DFT results

crystal  system  functional  remark  result
2H-WS$_{2}$ (space group P63/mmc) doped with 2.3×10²¹ cm⁻³ fluorine occupying 6.25% of the sulfur sites  bulk layered host, neutral dopants in periodic supercell geometry, lattice held at undoped r2SCAN+rVV10 values, site sym. m, w/o SOC  TASK on r²SCAN+rVV10 geometries  not checked against measurements; another form is close in energy, and other methods may prefer it  shift of the valence band edge on doping (aligned at the host's cores) -0.045 eV; spectral weight kept by the valence band edge 95 %; share of the valence band edge on F 0.6 %; spin splitting of the valence band edge (minority minus majority) 0.061 eV
zirconium-doped Zn$_{2}$SnO$_{4}$ (P$_{4122}$) with Zr substituting on 6.25% of Sn sites (7.7×10²⁰ cm⁻³)  non-SOC calculation, ordered array of neutral impurities, host at its undoped r2SCAN lattice constants  TASK on r²SCAN geometries  not checked against measurements  shift of the valence band edge on doping (aligned at the host's cores) -0.005 eV; spectral weight kept by the valence band edge 99 %; share of the valence band edge on Zr 0.0 %; shift of the conduction band edge on doping (aligned at the host's cores) 0.087 eV; spectral weight kept by the conduction band edge 97 %; share of the conduction band edge on Zr 0.3 %